Calculated properties

At the r2SCAN+rVV10 level, antipolar Pbca-HfO₂ with 6.25% of the host cations replaced by potassium and 4.69% of the oxygen sites left vacant to compensate (fully relaxed, single Hf₃₀K₂O₆₁ SQS) shows a K effective coordination number of 6.2, a mean K bond length of 2.582 Å, a Hf effective coordination number of 6.5, a mean Hf bond length of 2.121 Å, an O effective coordination number of 3.3 and a mean O bond length of 2.122 Å.